DFT results

According to PBEsol ΔSCF on HSE06 geometries, a Si atom (bonded to 2 O at 1.62 to 1.65 Å and 2 Si at 2.31 to 2.32 Å; bonded to the added O; 2.5 Å into the Si from the interface) at a regular Si-Si bond with added O (charge 0; 1.5 Å into the Si from the interface) in a stack of SiO2/Si(001) (model 3) (remark: atoms' shifts narrowly missed their lab check; one small model of the interface; the frozen core made Si's shifts 12% too large in test molecules) has a Si 2p binding energy shift with respect to the average in the interior of defect-free silicon of 1.32 eV, a Si 2p ΔBE (initial-state part, ref. mean BE inside the Si without the defect) of 0.65 eV and a contribution of final-state effects to ΔEB(Si 2p), measured from the mean EB inside the Si without the defect of 0.67 eV.